Calculated properties

We ran rev-vdW-DF2 on the transition state for diffusion of H into the Al/Rh-terminated RhAl(110) surface (1.3 H atoms/nm², between its most stable site up to 2.15 Å deep and that 2.15 to 4.3 Å deep) and found that its maximum relaxation distance of any host atom is 0.21 Å and its host-lattice distortion energy E_dist is 0.38 eV. We ran r2SCAN+rVV10 on bis(ethylcyclopentadienyl)ruthenium adsorbed on a full inhibitor layer of methanesulfonic acid (bound by MeSO3H + OH* → CH3SO3* + H2O; 3.4 per nm²), less one molecule per cell, on amorphous SiO₂ with 4.1 OH/nm² (1.45 nm² supercell) (remark: one patch of a glass that a learned potential made; the slab has a lower form) and found that its d(C_mol···H_inh), shortest is 2.58 Å, its height of the precursor's Ru relative to the undisturbed layer's topmost non-H atom is 1.3 Å and its net molecular charge in the adsorbed state (Bader partitioning) is 0.02 e. We ran r2SCAN+rVV10 on zincblende AlN with 41.7% Er cation substitution (stress-free, Al₂₈Er₂₀N₄₈ SQS supercell, one configuration) and found that its average volume per cation is 25.97 Å3. We ran HSE06 on interstitial Fe in Si2ON2 in Cmc21 and found that its Fe–O nearest-neighbour bond length for charge +2 is 2.11 Å, its Fe–O nearest-neighbour bond length for charge +1 is 2.20 Å, its Fe–N nearest-neighbour bond length for charge -1 is 2.05 Å, its Fe–N nearest-neighbour bond length for charge -2 is 2.03 Å and its Fe–N nearest-neighbour bond length for charge -3 is 2.01 Å. We ran RPBE//rev-vdW-DF2 on SiHCl2 adsorbed on Ru/Si-terminated CsCl-type RuSi(110) (remark: the same calculation in rev-vdW-DF2 missed its lab check) and found that its formation energy relative to HCl(g), SiH₄(g) and H₂(g) is -2.16 eV. We ran harmonic transition-state theory on r2SCAN+rVV10//rev-vdW-DF2 on *MoO₂I₂ + *Si → *MoO₂I + *SiI on Mo(321) (remark: the same calculation in rev-vdW-DF2 missed its lab check on barriers; no saddle, and the path may rise further) and found that its log10(kf/s⁻¹) at 200 °C, per site at unit coverages is -11.0, its log10(kf/s⁻¹) at 300 °C, per site at unit coverages is -6.7 and its log10(kf/s⁻¹) at 400 °C, per site at unit coverages is -3.7. When the gas-phase protolysis Ti(N(CH3)2)4 + CH3OH → Ti(N(CH3)2)3(CH3O) + HN(CH3)2 is calculated with transition-state theory with Eckart tunneling on PBE0-D3(BJ)//ωB97X-D3(BJ) (remark: the same calculation in ωB97M-V missed its lab check on rates; overstated, as the saddle lies below the reactants), the decadic logarithm of the reaction rate constant in cm³ per molecule per second at 100 °C in the high-pressure limit is -14.7, the decadic logarithm of the reaction rate constant in cm³ per molecule per second at 200 °C in the high-pressure limit is -14.8, the decadic logarithm of the reaction rate constant in cm³ per molecule per second at 300 °C in the high-pressure limit is -14.7 and the decadic logarithm of the reaction rate constant in cm³ per molecule per second at 400 °C in the high-pressure limit is -14.7. We ran HSE06 on B_{La}–v_{La} in hexagonal La₂O₃ in P-3m1, trigonal (in the most stable geometry along its diffusion pathway) (remark: a rival form or path lies close; not checked against measurements) and found that its lowest principal value of the defect elastic dipole, q = -3, Fermi energy at the valence-band maximum (expansion positive) is 3.0 eV, its elastic dipole tensor, middle principal component, q = -3, EF at VBM, positive if the defect expands the lattice is 12.8 eV and its P_max(q = -3, EF = E_VBM), largest eigenvalue of the elastic dipole tensor (positive = expansion) is 18.7 eV. We ran r²SCAN on wurtzite AlN with Ca on 4.17% of the cation sites and O on 4.17% of the anion sites (stress-free, one quasi-random Al46Ca2N46O2 cell) (remark: not checked against measurements) and found that its unit-cell parameter a is 3.133 Å and its c-axis lattice constant is 4.998 Å. When the Σ17 (334)[1-10] symmetric tilt grain boundary in CsCl-type RuAl is calculated with LAK + Landauer transport (remark: the same calculation in r2SCAN missed its lab check on pure metals' clean boundaries), the area-normalized resistance is 0.987 fΩ m², the mean electron reflectance is 57.7 % and the Landauer conductance divided by cross-sectional area is 0.5845 ×10¹⁵ S/m². We ran ωB97X-D3(BJ) on gaseous SiFCl2 (name: dichlorofluorosilyl radical) and found that its harmonic wavenumber of normal mode 1 of 6 in order of increasing frequency is 171 cm⁻¹, its harmonic wavenumber of normal mode 2 of 6 in order of increasing frequency is 232 cm⁻¹, its harmonic wavenumber of normal mode 3 of 6 in order of increasing frequency is 294 cm⁻¹, its harmonic wavenumber of normal mode 4 of 6 in order of increasing frequency is 524 cm⁻¹, its harmonic wavenumber of normal mode 5 of 6 in order of increasing frequency is 610 cm⁻¹ and its harmonic wavenumber of normal mode 6 of 6 in order of increasing frequency is 902 cm⁻¹. When polar orthorhombic (Pca21) ZrO₂ with Mg on 3.12% of the cation sites and compensating vacancies on 1.56% of the O sites ((111) layer strained biaxially by -3%, random alloy modelled by a single Zr₃₁MgO₆₃ SQS, no domain walls, long axis as 1 and polarization direction as 3, fluorite taken as the nonpolar reference) is calculated with r2SCAN+rVV10 (remark: not checked against measurements), the stress-form piezoelectric constant (e33) is -2.65 C m⁻², the stress-form piezoelectric constant (e31) is -1.03 C m⁻², the stress-form piezoelectric constant (e32) is -2.29 C m⁻², the stress-form piezoelectric constant (e15) is -0.15 C m⁻² and the stress-form piezoelectric constant (e24) is 0.77 C m⁻². We ran r²SCAN on an O atom (bonded to 1 Ga and 2 Zn; 3.63 Å from the defect) at an O vacancy holding two H (charge +2; as one H on metal and a hydroxyl; the missing O was bonded to 3 In and 1 Zn; nearest metals In at 2.1 Å, In at 2.1 Å, In at 2.6 Å, Zn at 2.7 Å and Ga at 3.2 Å) in amorphous phase of InGaZnO₄ (3 K/ps quench) (remark: not checked against measurements; a learned potential made the glass; without the cell's charged background, about 0.2 eV higher per unit of positive charge; with the core hole its sign may differ) and found that its initial-state O 1s core-level shift (CLS) from the mean O binding energy in the defect-free film is -0.23 eV and its initial-state chemical shift of the O 1s XPS binding energy from the same atom's defect-free value is 0.07 eV. When the aqueous species GeCl₄(OH)₂²⁻ (octahedral coordination, spin singlet) is calculated with B3LYP-D4/C-PCM with no outer waters, the length of the O–H bond to the most positive H atom is 0.971 Å, the zero-point energy is 81.7 kJ/mol and the germanium coordination number (CN) is 6. We ran vdW-DF2 on MoF₆ adsorbate on a clean RuO₂(110) substrate (0.85 intact molecules per nm²) (remark: at best metastable, as a reacted form is lower in r2SCAN+rVV10) and found that its shortest F-Ru bond length between adsorbate and surface is 2.16 Å. When the etch step H(g) → H (on its neighbour Si), with the surface's Si-Si parted (the first reaction of H• near the Ge-Si dimer bond of (*Ge)2(*SiH)GeH) on Si₀.₅Ge₀.₅(100)-(2×1), with one H on each dimer atom (1.22 nm² surface cell) is calculated with rev-vdW-DF2//r2SCAN+rVV10 (remark: not checked against measurements; one random arrangement of the alloy), the ΔE from the separated reactants to the product is -1.13 eV. When La-doped antipolar orthorhombic Pbca Hf₀.₅Zr₀.₅O₂ with 6.25% La on the cation sites and 1.56% charge-compensating O vacancies on the O sites (in-plane lattice fixed to the polar phase's (001) plane at +1% biaxial strain, most stable orientation of this phase, one Hf₁₅Zr₁₅La₂O₆₃ special quasirandom structure) is calculated with GGA-PBEsol (remark: not checked against measurements), the smallest of the three pseudocubic lattice parameters is 5.004 Å, the intermediate pseudocubic lattice constant is 5.111 Å and the long-axis lattice parameter of the pseudocubic cell is 5.324 Å. We ran harmonic transition-state theory on RPBE//rev-vdW-DF2 on the reaction CH3CH(CH3)NCH2* → CH3CH(CH3)NCH* + H* on Al/Co-terminated CoAl(110) and found that its log10 of the reverse reaction rate per site in s⁻¹ at unit coverages and 300 °C is 6.9 and its log10 of the reaction probability per gas-surface collision at 300 °C is 0.0. When the reaction MoOCl4 → MoOCl3* + Cl* on clean TiN(100) surface (1.16 nm² supercell) is calculated with r2SCAN+rVV10 (remark: other bonds change too), the Mo–Cl separation at the saddle point for the bond that breaks is 3.35 Å, the lower bound on the saddle-point imaginary frequency is 50 cm⁻¹ and the ZPE correction to the transition-state energy, relative to the separated reactants is 0.02 eV. When Rh in Fm-3m, cubic (uniaxial tension along [100] superimposed on a constant hydrostatic pressure of 4 GPa, other stress components relaxed, stress and strain relative to the hydrostatic state) is calculated with GGA-PBEsol, the true stress σ at a tensile strain of 1% is 3.59 GPa, the true stress σ at a tensile strain of 2.5% is 8.80 GPa, the true stress σ at a tensile strain of 5% is 16.8 GPa, the true stress σ at a tensile strain of 7.5% is 23.9 GPa and the true stress σ at a tensile strain of 10% is 29.6 GPa. When a Ga atom (bonded to 5 O; 3.17 Å from the defect) at an O vacancy holding one H (charge -1; as H on metal; the missing O was bonded to 3 Ga; nearest metals Ga at 1.6 Å, Ga at 1.8 Å, Ga at 2.1 Å, Ga at 3.4 Å and Ga at 3.6 Å) in amorphous phase of In-Ga-Zn-O with 1:3:2 cation stoichiometry is calculated with HSE06 on r2SCAN geometries (remark: such values missed their lab check; a learned potential made the glass; metals trap two of the electrons, and in HSE06 such forms are almost never as stable as charge +1), the nuclear quadrupole coupling constant C_Q of ⁷¹Ga is -25.8 MHz. When the Pdᵢ defect in wurtzite GaN in P6₃mc, hexagonal is calculated with HSE06 (remark: a lower state may be missing; this method missed its lab check on levels), the full width at half maximum of the emission band at room temperature for electron capture at charge +1 is 0.57 eV. We ran RPBE//rev-vdW-DF2 on AlCpCl2 adsorbed on Al-terminated Al3Ta(110) (remark: the same calculation in rev-vdW-DF2 missed its lab check) and found that its adsorption energy ΔE_ads (exothermic negative) is -1.14 eV and its E_form using solid Al and CH₄, HCl and H₂ gases as references is 3.29 eV. When a Si dangling bond (backed by three O) with P in place of the Si near the interface of SiO2 on Si(001) (3.1 Å deep in a-SiO₂, measured from interface 1) is calculated with HSE06 (remark: one site in one model; not checked against measurements), the passivation reaction energy (negative if exothermic) exchanging atoms with black P and Si (Fermi level at mid-gap of Si) is 0.65 eV. When Cl on C's site in 4H-SiC in P63mc (on the hexagonal site of C, net spin 1 μB at charge 0 and 0 μB at charge -1) is calculated with HSE06 (remark: such values missed their lab check), the structural relaxation energy of the q = 0 state from the atomic positions of the q = -1 state is 0.55 eV, the S (q = 0, from the q = -1 geometry) is 8.7, the energy of the effective phonon mode at charge 0, 1D configuration coordinate for the 0/-1 transition is 58 meV, the structural relaxation energy of the q = -1 state from the atomic positions of the q = 0 state is 0.44 eV, the S (q = -1, from the q = 0 geometry) is 6.7 and the energy of the effective phonon mode at charge -1, 1D configuration coordinate for the 0/-1 transition is 60 meV. When the reaction Ru(PhEt)(Et-chd·H)* + H2 → RuH(PhEt)* + Et-chd·H2 on amorphous TiO₂ (4.1 OH/nm²) after the reaction O-H* + Ru(PhEt)(Et-chd) → O-Ru(PhEt)(Et-chd·H)* (1.46 nm² supercell, gas pressure 10 Pa) is calculated with transition-state theory on HSE06-D3(BJ)//r2SCAN+rVV10 (remark: not checked against measurements; a higher saddle may lie on the way; a lower path may exist; one patch of a glass that a learned potential made; the precursor's own reaction is doubtful; the saddle may be that of another motion; with estimated vibrations), the log10 of the site-normalized net reaction rate in s⁻¹ at 150 °C, with competing channels neglected is -11.0, the log10 of the site-normalized net reaction rate in s⁻¹ at 250 °C, with competing channels neglected is -8.2, the log10 of the site-normalized net reaction rate in s⁻¹ at 350 °C, with competing channels neglected is -6.2 and the log10 of the site-normalized net reaction rate in s⁻¹ at 450 °C, with competing channels neglected is -4.8. When N on O's site in amorphous In-Ga-Zn oxide (In:Ga:Zn = 2:3:1) (at an O site originally bonded to Ga at 1.85 Å, Ga at 2.02 Å, In at 2.09 Å) is calculated with HISS (remark: a learned potential made the glass; not checked against measurements, and a related check on crystals missed; one site in one model; includes a lasting rearrangement of the glass), the V_O filling energy per ½N₂ (charge 0 vacant, -1 occupied, εF at the CBM, negative if energy is released) is 0.43 eV and the V_O filling energy per ½N₂ (charge +2 vacant, -1 occupied, εF at the CBM, negative if energy is released) is 0.15 eV. We ran HSE06 on r2SCAN+rVV10 geometries on few-layer WS₂ (5 layers, stacking order AbA-BcB-AbA-BaB-AcA) (site order: bottom to top, uppercase = anion) (remark: not checked against measurements) and found that its valence band edge Ev at the zone centre relative to the vacuum above the top surface is -5.558 eV, its layer-projected weight of the valence band maximum (VBM) on layer 1 from the bottom is 8 %, its layer-projected weight of the valence band maximum (VBM) on layer 2 from the bottom is 32 %, its layer-projected weight of the valence band maximum (VBM) on layer 3 from the bottom is 35 %, its layer-projected weight of the valence band maximum (VBM) on layer 4 from the bottom is 20 % and its layer-projected weight of the valence band maximum (VBM) on layer 5 from the bottom is 5 %. We ran r²SCAN on Si-terminated fluorite CoSi2(100) with a flat, clean surface (primitive surface cell) (remark: not checked against measurements; the bare face reconstructs in a wider cell) and found that its interband reflection fraction for electrons is 0.09. When nitrogen substituting for oxygen near the interface of amorphous SiO₂ on amorphous InGaZnO₄, model 2 (1.5 Å deep in a-InGaZnO₄, measured from interface 1) is calculated with TASK (remark: one site in one model; the glass itself may hold the carrier; an unsure charge correction; the same calculation in HSE06 missed its lab check), the ε(+3/+1) − E_VBM, a-InGaZnO₄ is 0.38 eV. We ran HSE06 on N on O's site in amorphous In-Ga-Zn oxide (In:Ga:Zn = 2:1:1) (at an O site originally bonded to Zn at 1.99 Å, Zn at 2.02 Å, In at 2.15 Å, In at 2.17 Å) (remark: a learned potential made the glass; not checked against measurements, and a related check on crystals missed; one site in one model) and found that its E(-/+) - E_VBM is 1.14 eV. We ran transition-state theory on r2SCAN+rVV10 on the reaction CoCp2 → C10H9Co* + H* (by C-H scission; CoCp2 = bis(cyclopentadienyl)cobalt) at a full inhibitor layer of aniline (bound by aniline → C6H6N* + ½ H2; 2.0 per nm²) on clean Co(0001) (1.47 nm² supercell, gas pressure 10 Pa) (remark: not checked against measurements; an unconfirmed saddle; assumes that the H is carried off; its electronic state is in doubt; the inhibitors move aside, over an unknown barrier; with estimated vibrations) and found that its log10 of the site-normalized net reaction rate in s⁻¹ at 150 °C, with competing channels neglected is -4.1, its log10 of the site-normalized net reaction rate in s⁻¹ at 250 °C, with competing channels neglected is -3.6 and its log10 of the site-normalized net reaction rate in s⁻¹ at 350 °C, with competing channels neglected is -3.2.